Calculated properties

| formula | symmetry | theory | maximum thickness-shear electromechanical coupling coefficient k² [%] | maximum e_31,f [C/m2] | maximum energy harvesting figure of merit [GPa] |
|---|---|---|---|---|---|
| Li10B14O25Cl2 | F23 | r2SCAN | 0.2 | 0.12 | 0.2 |
| BaSr2As4 | No. 43 | r2SCAN+rVV10 and r2SCAN | 1.2 | 0.28 | 0.62 |
| HfP2Se6 | No. 146 | r2SCAN+rVV10 and r2SCAN | 0.3 | 0.10 | 0.1 |
| disilver trioxide | No. 43 | r2SCAN | 1.3 | 0.29 | 1.1 |
| strontium bismuth niobate | No. 36 | r2SCAN | 53.8 | 3.67 | 16.9 |
| lutetium pyrosilicate | No. 96 | r2SCAN | 0.0 | 0.08 | 0.1 |
| Ca4Sb2S | No. 122 | r2SCAN+rVV10 and r2SCAN | 10.6 | 1.52 | 6.4 |
| ordered MgTe0.5Se0.5 | No. 156 | r2SCAN+rVV10 and r2SCAN | 5.5 | 0.33 | 1.6 |
| K3BiO3 | No. 217 | r2SCAN | 0.0 | 0.01 | 0 |
| SrAg2SnSe2S2 | No. 5 | r2SCAN+rVV10 and r2SCAN | 3.8 | 0.41 | 1.4 |
| CdInSbTe | No. 160 | r2SCAN+rVV10 and r2SCAN | 0.0 | 0.03 | 0 |
| Ga5As2PS3 | No. 25 | r2SCAN | 1.6 | 0.23 | 0.52 |
| Ag2GeS3 | No. 36 | r2SCAN | 3.0 | 0.29 | 1.0 |
| lithium calcium germanate | No. 121 | r2SCAN | 22.2 | 1.76 | 29.3 |
| CuMnSbO6 | No. 102 | r2SCAN+U and HSE06 | 0.0 | 0.09 | 0.05 |
| CdSiAsP | No. 9 | r2SCAN | 0.5 | 0.18 | 0.3 |